Q: What does MS0 give for the Sb_As defect (next to 4 Y and 2 Zr) in Y3ZrAs4 [Cmmm, #65] (1 of 16 replaced)?
A: The density of states within about 0.4 eV of the Fermi energy is 0.249 states/eV per atom.

Task: estimate the HSE06 hybrid DFT result for Pb substituting for Sn in Pd2Sn [Pnma] (1 in 8).
Answer: density of states within about 0.4 eV of the Fermi energy 0.280 states/eV per atom

Q: What does HSE06 hybrid DFT give for the Cu_Pd defect in CaPd4Sn2 [I4/mcm, #140] (1 of 16 replaced)?
A: The density of states within about 0.4 eV of the Fermi energy is 0.314 states/eV per atom.

Q: What does GGA-PBEsol give for Ni2CuAl [R-3m, #166]?
A: The density of states within about 0.4 eV of the Fermi energy is 1.040 states/eV per atom and the maximum spin magnetic moment on a single atom is 0.290 μB.

Task: estimate the vdW-DF3-opt2 result for Ba substituting for W in WAl5 [P6322] (1 in 8).
Answer: density of states within about 0.4 eV of the Fermi energy 0.337 states/eV per atom

Q: What does rVV10 give for InAg6Ga [P4/mmm]?
A: The density of states within about 0.4 eV of the Fermi energy is 0.325 states/eV per atom.

Task: estimate the OFR2 result for the Sr_Nb defect (site 1 of 3) in niobium diselenide [P-6m2, #187] (1 of 12 replaced).
Answer: density of states within about 0.4 eV of the Fermi energy 0.659 states/eV per atom

Task: estimate the vdW-DF2 result for Sn substituting for Ga in L12 ScGa3 [Pm-3m] (1 in 24) (remark: doubtful).
Answer: density of states within about 0.4 eV of the Fermi energy 0.353 states/eV per atom

Q: What does optB86b-vdW give for Mo substituting for W (next to 8 Nb) in TaNb3W4 [Pmmm] (25% Mo)?
A: The density of states within about 0.4 eV of the Fermi energy is 0.721 states/eV per atom.

Q: What does r2SCAN meta-GGA give for CaPtCuGa2 [I-4m2, #119]?
A: The density of states within about 0.4 eV of the Fermi energy is 0.441 states/eV per atom.

Task: estimate the AM05 result for MgY6Ru5 [C2/m, #12].
Answer: density of states within about 0.4 eV of the Fermi energy 0.687 states/eV per atom

Task: estimate the HSE06 hybrid DFT result for the Sc_Ni defect in rhombohedral LaNiO3 (1 of 8 replaced) (remark: doubtful: the cell isn't fully relaxed).
Answer: density of states within about 0.4 eV of the Fermi energy 0.085 states/eV per atom, spin polarization near EF 100 %, total spin magnetic moment of the cell 7 μB and maximum spin magnetic moment on a single atom 1.544 μB

Q: What does GGA-PBEsol give for the neutral N_i defect in Ag7Al [P-1, #2] (24-atom supercell)?
A: The density of states within about 0.4 eV of the Fermi energy is 0.270 states/eV per atom.

Q: What does GGA-PBEsol give for the Ga_V defect in inverse trirutile WV2O6 (1 of 8 replaced)?
A: The density of states within about 0.4 eV of the Fermi energy is 0.494 states/eV per atom, the spin polarization near EF is 45.49 %, the total spin magnetic moment of the cell is 12.86 μB and the maximum spin magnetic moment on a single atom is 1.333 μB.

Q: What does GGA-PBEsol give for MgHf3N [Cmcm, #63]?
A: The density of states within about 0.4 eV of the Fermi energy is 0.598 states/eV per atom.

Task: estimate the GGA-PBEsol result for the neutral Va_Pd defect (site 2 of 3) in Ca2Pd4Ga3Sb [P-4m2, #115] (30-atom supercell).
Answer: density of states within about 0.4 eV of the Fermi energy 0.445 states/eV per atom

Q: What does GGA-PBEsol give for the Pb_Ag defect (16-fold site) in Au7Ag6 [R-3m, #166] (1 of 24 replaced)?
A: The density of states within about 0.4 eV of the Fermi energy is 0.274 states/eV per atom.

Q: What does DFT-LDA give for the neutral S_i defect in Rh3S8 [R-3, #148] (33-atom supercell)?
A: The density of states within about 0.4 eV of the Fermi energy is 0.380 states/eV per atom.

Q: What does r2SCAN meta-GGA give for the Pb_Al defect (site 2 of 5) in La2AuAl7 [P4mm, #99] (1 of 28 replaced)?
A: The density of states within about 0.4 eV of the Fermi energy is 0.381 states/eV per atom.

Task: estimate the r2SCAN meta-GGA result for BaZn2Al [R3m, #160].
Answer: density of states within about 0.4 eV of the Fermi energy 0.615 states/eV per atom

Task: estimate the r2SCAN+D3(BJ)+SOC result for YAu2Ga2 [Cmme, #67].
Answer: density of states within about 0.4 eV of the Fermi energy 0.390 states/eV per atom

Q: What does HSE03 give for the neutral Va_Te defect in a sheet of Ni2TeSe3 (36-atom supercell)?
A: The density of states within about 0.4 eV of the Fermi energy is 0.251 states/eV per atom.

Q: What does HSE12 give for the neutral Au_In defect in CaAu2In [Fm-3m, #225] (32-atom supercell)?
A: The density of states within about 0.4 eV of the Fermi energy is 0.292 states/eV per atom.

Task: estimate the r2SCAN+SOC result for Pt2AgTe3 [P-3m1, #164].
Answer: density of states within about 0.4 eV of the Fermi energy 0.303 states/eV per atom